First-principles data

Zr2Sn4Ta2O13 [P1] by r²SCAN → shear modulus 61 GPa, elastic modulus (E) 153 GPa
SrCa2In2N4 [Cmmm] by r²SCAN → calculated E_g 0.17 eV